Computed values

Q: What does optB88-vdW give for the trigonal ZrHf<sub>2</sub>C<sub>3</sub> (10-10) surface (space group P-3m1) (11.4 Å thick film)?
A: The density of states within about 0.2 eV of the Fermi level is 0.509 states/eV per atom.

Q: What does PBEsol give for the rhombohedral Fe<sub>2</sub>O<sub>3</sub> (10-11) surface (space group R-3c) (5.8 Å thick film)?
A: The surface energy is 1.7 J/m2.
Experiment gives Fe2O3 (haematite, R-3c) a mean surface energy of 1.357 J/m² (surface free energy in vacuo).

Task: estimate the PBEsol result for the (110) surface of Ti2AgCu (space group P4mm) (4.5 Å film).
Answer: mean distance to the nearest neighbour 2.534 Å, distance between the film's outermost nuclei 2.508 Å and shortest distance between two atoms 2.447 Å

Task: estimate the MACE-MPA-0 (machine-learned potential) result for a neutral vacancy on the O sublattice (5-fold site) in rhombohedral Al<sub>2</sub>YLaO<sub>6</sub> (space group R32) (40-atom cell, chemical potentials of the pure elements).
Answer: formation energy 6.5 eV

Task: estimate the PBEsol result for a neutral N vacancy in Nb2CN (space group Pmm2) (32-atom cell, from the pure elements).
Answer: formation energy 3.6 eV

Task: estimate the r2SCAN+D3(BJ)-ATM result for a neutral vacancy on the Se sublattice in monoclinic HgCd<sub>3</sub>STe<sub>2</sub>Se (space group Cm) (32 atoms per supercell).
Answer: calculated widest gap near the Fermi level 0.996 eV and calculated gap between filled and empty levels 0.996 eV

Q: What does PBEsol give for the trigonal YLaO<sub>3</sub> (11-20) surface (space group P3m1) (5.7 Å thick film)?
A: The electron affinity is 1.3 eV.

Q: What does PBE+D3(BJ) give for trigonal Sn<sub>2</sub>GeSe<sub>6</sub> (space group P-31m) (remark: without LO-TO splitting)?
A: The highest zone-center phonon is 256 cm-1.

Task: estimate the PBE result for the orthorhombic SbGa<sub>2</sub>P<sub>2</sub>As (100) surface (space group Imm2) (7.8 Å thick film) (remark: doubtful).
Answer: density of states within about 0.2 eV of the Fermi level 0.142 states/eV per atom

Task: estimate the MACE-MPA-0 (machine-learned potential) result for the orthorhombic PdSr<sub>2</sub>O<sub>3</sub> (010) surface (space group Immm) (7.9 Å thick film).
Answer: surface energy 0.9 J/m2

Task: estimate the PBE+D3(BJ) result for a sheet of PtS2 (space group P-3m1) (1 layer).
Answer: cleavage energy 0.6 J/m2

Task: estimate the PBE result for neutral Bi on the Fe site in tetragonal FeBiO<sub>2</sub>S (space group P4mm) (30 atoms per supercell).
Answer: mean outward shift of the defect site's first shell of neighbours 0.232 Å and largest shift of a host atom 0.505 Å

Q: What does PBE give for the trigonal ordered Cd<sub>0.5</sub>Hg<sub>0.5</sub>Se (11-20) surface (space group P3m1) (6.5 Å thick film)?
A: The ionization potential is 5.5 eV.

Q: What does LDA give for a slab cut parallel to the (110) plane of AlAs (~12 Å thick, outermost As replaced by Sb)?
A: The electron affinity is 4.3 eV.

Task: estimate the PBEsol0 result for a Br-on-S substitution (site 2 of 4) in trigonal MoWSe<sub>2</sub>S<sub>2</sub> (space group P3m1) (1/12 substitution) (remark: doubtful).
Answer: net spin moment of the cell 1 μB and largest spin moment on one atom 0.208 μB

Task: estimate the PBE result for the (100) surface of CoPtNi (space group Imm2) (6.6 Å film).
Answer: mean distance to the nearest neighbour 2.475 Å, distance between the film's outermost nuclei 5.213 Å and shortest distance between two atoms 2.424 Å

Task: estimate the PBE result for a neutral vacancy on the Ga sublattice in alpha-Ga<sub>2</sub>O<sub>3</sub> (40 atoms per supercell).
Answer: net spin moment of the cell 2.998 μB and largest spin moment on one atom 0.403 μB

Task: estimate the revPBE result for the (11-20) surface of PbS (space group P63mc) (6.2 Å film).
Answer: ionization potential 4.6 eV
When PbS (Fm-3m) is measured, the ionisation energy is 5 eV (photoemission threshold).

Q: What does r2SCAN give for neutral W on the Se site in a sheet of WSeTe (36 atoms per supercell) (remark: doubtful)?
A: The work function is 4.2 eV.

Q: What does Stillinger-Weber (force field) give for the zinc-blende CdSe (110) surface (10.8 Å thick film)?
A: The surface energy is 0.8 J/m2.

Task: estimate the PBEsol result for a slab cut parallel to the (110) plane of MnO (~9 Å thick, outermost Mn replaced by Fe).
Answer: density of states within about 0.2 eV of the Fermi level 0.731 states/eV per atom, spin polarisation near the Fermi level 1.75 % and largest spin moment on one atom 4.189 μB

Task: estimate the PBE result for monoclinic PtWTa<sub>2</sub>Si<sub>3</sub>Ge (space group Pm) (remark: doubtful: the cell and its end members may not have kept one structure).
Answer: energy of mixing from Ta2WPtSi4 and Ta2WPtGe4 in the Pm structure -7.774 meV/atom

Task: estimate the revPBE result for a two-dimensional structure of SnZrS<sub>4</sub>.
Answer: ionization potential 6.5 eV

Q: What does PBE+D3(BJ) give for GaP?
A: The calculated band gap is 1.7 eV.
In the lab, it shows a band gap of 2.3 eV (zincblende, 300 K).